First-principles data

* amorphous In-Zn-O with In:Zn = 5:1, In atom (with a share of the trapped electrons; neighbours O at 2.13, 2.13, 2.23 and 2.33 Å; nearest metal In at 2.85 Å; 3.5 Å from the defect) at interstitial H (charge -1; as a hydroxyl; nearest metals Zn at 2.5 Å, In at 2.6 Å, In at 2.9 Å, In at 2.9 Å and In at 3.0 Å): r²SCAN (remark: such values missed their lab check, which had only other elements; a learned potential made the glass; it may ionize in a larger cell; metals trap two of the electrons, and in HSE06 such forms are almost never as stable as charge +1; the sign means little, as η is near 1) ¹¹⁵In quadrupole coupling C_Q (eQV_zz/h) -229 MHz, EFG asymmetry parameter η 0.93